Computed values

| Formula | Space group | System | Functional | Remark | Result |
|---|---|---|---|---|---|
| SrCoAl | P4/nmm | - | r²SCAN | - | formation energy from the elements -0.10 eV/atom |
| MgZrO₃ (magnesium zirconate) | R3c | (10-14) face | r²SCAN | - | γ_surf 1.75 J/m2 |
| NaLi2Sc6W9Mo4 | P4/mmm | - | r²SCAN | the magnetic order is undecided | maximum magnetic moment on an individual atom 0.47 Bohr magnetons; net magnetization 0.08 T; absolute DOS spin polarization at E_F 16 %; E(lowest non-FM order) − E(FM) 0.0 meV per magnetic atom |
| BiMgTaO6 | P-421m | - | HSE | - | computed electronic band gap 1.80 eV |